First-principles data

compound; space group; functional; theoretical density [g cm⁻³]; energy above the lowest-energy combination of other phases [meV per atom]
MgMn5O8; I-4m2; r2SCAN+U; 4.55; 2